r²SCAN+SOC predicts that MgYAlGe2 (P3m1, #156) has a D(E) averaged from about 0.2 eV below to about 0.2 eV above E_F of 0.127 states/eV per atom.
DFT-PBEsol gives a (100)-oriented surface of Zr2AuAg (I4/mmm, #139) (10.6 Å thick layer) a D(E) averaged from about 0.2 eV below to about 0.2 eV above E_F of 1.249 states/eV per atom.
DFT-PBEsol gives a (001)-oriented surface of WRh2 (I41/amd, #141) (11.5 Å thick layer) a D(E) averaged from about 0.2 eV below to about 0.2 eV above E_F of 0.880 states/eV per atom.
r²SCAN+SOC gives zirconium tritelluride (ZrTe3) (P21/m, #11) a D(E) averaged from about 0.2 eV below to about 0.2 eV above E_F of 0.252 states/eV per atom.